First-principles data

We ran r2SCAN on orthorhombic Zn2CrN3 (100) (space group Cmc21, #36) and found that its work function is 4.55 eV.
When triclinic GaC (space group P-1, #2) is calculated with r²SCAN+rVV10, the density is 4.78 g/cm³, the energy above competing phases is 39 meV/atom, the cohesive energy is 5.33 eV/atom and the states at Fermi level is 0.15 per eV per atom.
When FeO (space group Pm-3m) is calculated with r²SCAN+U, the density is 5.41 g/cm³, the energy above competing phases is 355 meV/atom and the states at Fermi level is 0.10 per eV per atom. Experimentally, FeO (Fm-3m) has a density of 5.8 g/cm³ (293 K).
We ran r2SCAN on triclinic ZnPdScF7 (space group P-1, #2) and found that its volume is 12.9 Å³ per atom.
When ZrC2O6 (space group P-1) is calculated with r²SCAN+rVV10, the formation energy is -2.14 eV per atom.
When rhombohedral MgNiFeRuO6 (space group R3, #146) is calculated with r2SCAN, the density is 5.49 g/cm³ and the cohesive energy is 5.08 eV/atom.
When orthorhombic In2WN4 (space group Pnma, #62) is calculated with r2SCAN, the theoretical band gap is 1.94 eV.
When monoclinic FeTa2Te6 (space group C2/m, #12) (nonmagnetic calculation) is calculated with r²SCAN+rVV10, the formation energy is -0.21 eV per atom.
When tetragonal Cr2Si (space group I4/mcm, #140) is calculated with r2SCAN, the density is 5.48 g/cm³, the energy above competing phases is 95 meV/atom, the cohesive energy is 3.98 eV/atom and the states at Fermi level is 0.61 per eV per atom.
When tetragonal SrLa5Ni2N6 (space group P4mm, #99) (double counting: fixed, bands: pbesol, kelvin: 600) is calculated with PBEsol+DMFT at 600 K with a fixed double counting, the magnetic ions' share of the states at the poorer edge of the gap by DMFT, taken as 0 if there is no gap or a wide band sets it is 0.00 %.
When monoclinic Y2CoTi2N5 (space group C2/m, #12) is calculated with r2SCAN, the largest atomic moment is 1.79 μB, the magnetisation is 0.00 T and the lead of parallel spins over the best other order is -4 meV per magnetic atom.
When Sr2Ni2O5 (space group Pbam) is calculated with r²SCAN+U, the shear modulus is 65 GPa and the Young's modulus is 165 GPa.
We ran r2SCAN on Re3Fe4Pd (space group P-6m2) and found that its density is 13.76 g/cm³, its energy above competing phases is 223 meV/atom, its cohesive energy is 5.49 eV/atom and its states at Fermi level is 0.65 per eV per atom.
We ran r²SCAN+rVV10 on Cu2MnHfS4 (space group P21/m) and found that its formation energy is -1.00 eV per atom.
We ran HSE06 on tetragonal RbTlO2 (space group I-42d, #122) and found that its theoretical least direct gap is 1.69 eV.
We ran PBEsol+DMFT at 600 K with a fixed double counting, paramagnetic on triclinic CuZn3Ti4N8 (space group P1, #1) (double counting: fixed, bands: pbesol, kelvin: 600) and found that its paramagnet's gap by DMFT is 0.0 eV, its mass enhancement by DMFT is 1.35, its electronic heat capacity coefficient γ by DMFT, per formula unit is 7.7 mJ/(mol K²), its paramagnet's largest lasting local moment along one axis by DMFT is 0.22 μB and its largest instantaneous local moment along one axis by DMFT is 0.72 μB.
We ran r2SCAN on hexagonal Zn3GaN3 (space group P-6m2, #187) and found that its density is 6.31 g/cm³, its energy above competing phases is 41 meV/atom, its cohesive energy is 3.26 eV/atom and its states at Fermi level is 0.03 per eV per atom.
We ran r²SCAN+rVV10 on triclinic AlCO4 (space group P-1, #2) and found that its formation energy is -2.06 eV per atom.
We ran r2SCAN on cubic FrK2As (331) (space group Fm-3m, #225) (remark: perhaps lowered by a distortion) and found that its surface energy is 0.21 J/m².
When V2Fe3RuBeSi (space group Pmm2) is calculated with r2SCAN, the formation energy is -0.32 eV per atom.
When orthorhombic Sr3Fe2CoZn3As6 (space group Pmmn, #59) (double counting: fixed, bands: r2scan, kelvin: 600) is calculated with r²SCAN+DMFT at 600 K with a fixed double counting, the magnetic ions' share of the states at the poorer edge of the gap by DMFT, taken as 0 if there is no gap or a wide band sets it is 0.00 %.
We ran r2SCAN on Sr2FeAuS4 (space group Pmc21) and found that its density is 4.48 g/cm³, its energy above competing phases is 49 meV/atom and its cohesive energy is 4.32 eV/atom.
We ran r²SCAN+U on tetragonal Cu3NiO4 (space group P4/mmm, #123) and found that its density is 6.72 g/cm³, its energy above competing phases is 135 meV/atom and its states at Fermi level is 0.18 per eV per atom.
We ran r²SCAN+rVV10 on orthorhombic InSbO4 (indium antimonate) (space group Cmmm, #65) and found that its volume is 12.2 Å³ per atom.